Compound, Space group, System, experimental value, Method, Remark, Result
BaScCuTe3, "Cmcm, no. 63", "neutral Sc self-interstitial, 36-atom cell", -, r²SCAN+D3(BJ), "doubtful: the moment doesn't fit the electron count, so bands are partly filled on this k-mesh", net spin magnetic moment per cell 1.556 μ_B; maximum local spin moment 0.544 μ_B
KICl2(11-20) surface, "P63/mmc, no. 194", 5.0 Å film, -, DFT-PBEsol, -, surface formation energy 0.1 J/m²
La2PtSi2(0 1 0) surface, "C2/m, no. 12", 6.4 Å film, -, HSE03, -, computed energy band gap 0.0 eV
Ga2GeBi, "I-42d, no. 122", -, -, SevenNet-l3i5 (machine-learned potential), without LO-TO splitting, ω_max(Γ) 228 1/cm
InTaO4, "C2, no. 5", -, -, DFT (LDA), doubtful: it includes the strain energy of another functional's geometry, E_f -2.7 eV atom⁻¹
Au3NbTe4, "P-43m, no. 215", "Bi atom occupying a Te lattice site, 1 in 16", -, DFT-r2SCAN, -, a-axis length 6.283 Å; average distance from the impurity site to the 4 nearest atoms 2.793 Å; ΔV/V (per-atom volumes) 0.147 %
Y3PdZn2, "P4/mmm, no. 123", -, -, DFT-r2SCAN, -, DOS near EF (about ±0.2 eV) 0.627 states/eV per atom
CaMg2Ti2O7, Imm2, -, -, DFT-r2SCAN, -, a-axis length 3.917 Å; lattice parameter b 16.31 Å; c-axis lattice parameter 4.136 Å
TiAu3Zn2, "P4/mmm, no. 123", -, -, SCAN+rVV10, doubtful: it includes the strain energy of another functional's geometry, E_f -0.4 eV atom⁻¹
Pd5SnTeSe, "Cmmm, no. 65", -, -, r²SCAN+D3(BJ), -, ρ 9.419 g/cc; mean distance to the closest neighbouring atom 2.597 Å; a-axis length 5.653 Å; lattice parameter b 18.96 Å; c-axis lattice parameter 5.640 Å; average distance from Te to its 4 nearest neighbors 2.638 Å
MgCd4Zn3S8, "Cm, no. 8", -, -, DFT-PBEsol, -, computed maximum gap around the Fermi energy 1.462 eV; computed HOMO-LUMO energy gap ΔEHL 1.462 eV
HgGeSb2, "I-42d, no. 122", "Al atom occupying a Ge lattice site, 1 in 10", -, DFT-r2SCAN, -, computed HOMO-LUMO energy gap ΔEHL 0.000 eV
Ga4Al3N3P4, "Cm, no. 8", "S atom occupying a N lattice site (next to 4 Al), 1 in 9", -, DFT-r2SCAN, -, a-axis length 6.221 Å; lattice parameter b 3.591 Å; c-axis lattice parameter 20.64 Å; average distance from the impurity site to the 4 nearest atoms 2.453 Å; ΔV/V (per-atom volumes) 2.937 %
SrAl(11-20) surface, "R-3m, no. 166", 8.9 Å film, -, DFT-HSE06, doubtful: it includes the strain energy of another functional's geometry, surface formation energy 0.7 J/m²
Ga2Al2As3Sb, "Cm, no. 8", "Ge atom occupying a Sb lattice site (site 2 of 2), 1 in 6", -, DFT-PBEsol, -, substitution energy 0.2 eV
BeHgZnS3, "Imm2, no. 44", "Sb atom occupying a S lattice site (next to 2 Be), 1 in 15", -, BEEF-vdW, -, net spin magnetic moment per cell 0.999 μ_B; maximum local spin moment 0.170 μ_B
η-TiNi3, -, -, "a = 5.11, c = 8.33 Å (DO24)", DFT-r2SCAN, -, a-axis length 5.056 Å; c-axis lattice parameter 8.242 Å; ρ 8.152 g/cc; mean distance to the closest neighbouring atom 2.489 Å; shortest interatomic distance d_min 2.442 Å
SrMn2F6, "C2/m, no. 12", -, -, DFT-PBEsol, not the ground state, G_VRH 17.47 GPa; VRH-averaged elastic modulus E 47.07 GPa; maximum local spin moment 4.273 μ_B; ν_VRH 0.347; longitudinal sound velocity vl (polycrystalline) 4.494 km s⁻¹; transverse acoustic velocity vT in polycrystalline form 2.175 km s⁻¹
Bi2TaNbO8, P2, -, -, TASK, -, computed energy band gap 3.2 eV
TaVMo(1 0 0) surface, "P4/nmm, no. 129", 7.8 Å film, -, DFT-r2SCAN, -, mean distance to the closest neighbouring atom 2.572 Å; film thickness (nucleus to nucleus) 6.097 Å; shortest interatomic distance d_min 2.412 Å
Co4InSe8, I-4m2, "Te substituting for Se (3-fold site), 1 in 16", -, rev-vdW-DF2, doubtful: it includes the strain energy of another functional's geometry, substitution energy 0.1 eV
Sn3ReSe8, Cm, -, -, DFT (LDA), -, DOS near EF (about ±0.4 eV) 0.353 states/eV per atom
SrAgGe3, "I4mm, no. 107", -, -, PBEsol+D3(BJ), -, DOS near EF (about ±0.2 eV) 0.280 states/eV per atom
Hf2SiAsTe2, "P-4m2, no. 115", -, -, rVV10, without LO-TO splitting, ω_max(Γ) 321 1/cm